Calculated properties

According to transition-state theory on rev-vdW-DF2//r2SCAN+rVV10, the etch step (*O)3Si(OH) + HF(g) → (*O)2SiF(OH) + *OH (HF breaking the Si-O back bond) on OH-covered amorphous SiO₂ (4.1 nm⁻²) (at a site where one Si atom starts bonded to O at 1.60, O at 1.63, O at 1.64, O at 1.64 Å, 1.45 nm² cell) (remark: r2SCAN+rVV10 missed its lab check on barriers; a higher saddle may lie on the way; one patch of a glass that a learned potential made; one site of one small amorphous model; the surface is metastable, as it has a lower form) has a base-10 logarithm of the forward rate per unoccupied site in s⁻¹, from the gas at 1 Torr, 25 °C of -9.3, a base-10 logarithm of the forward rate per unoccupied site in s⁻¹, from the gas at 1 Torr, 250 °C of -4.3, a base-10 logarithm of the forward rate per unoccupied site in s⁻¹, from the gas at 1 Torr, 600 °C of -1.6, a log10 of the first-order rate constant in s⁻¹ for reaction of the adsorbed reactant at 25 °C of -7.9, a log10 of the first-order rate constant in s⁻¹ for reaction of the adsorbed reactant at 250 °C of 0.7 and a log10 of the first-order rate constant in s⁻¹ for reaction of the adsorbed reactant at 600 °C of 5.3. At the transition-state theory on rev-vdW-DF2//r2SCAN+rVV10 level, the reaction GeH4(g) + H* → GeH3* + H2(g) (exchange with a surface group; the molecule's Ge atom gives one of its own H atoms to the leaving group, and takes the surface's) at a surface Si atom that is rebonded to a step on stepped H-covered Si(001)-(2×1) with SB steps of the rebonded type (4.73 nm² cell) (remark: not checked against measurements) shows a log10 of the rate in s⁻¹ per unoccupied site for gas-phase reactant at 1 Torr crossing the barrier at 400 °C of -7.7, a log10 of the rate in s⁻¹ per unoccupied site for gas-phase reactant at 1 Torr crossing the barrier at 600 °C of -4.7, a log10 of the rate in s⁻¹ per unoccupied site for gas-phase reactant at 1 Torr crossing the barrier at 800 °C of -2.8, a log10 of the rate in s⁻¹ per unoccupied site for gas-phase reactant at 1 Torr crossing the barrier at 1000 °C of -1.4 and a log₁₀ of the first-order rate constant for reaction from the adsorbed state, in s⁻¹, at 400 °C of -0.2.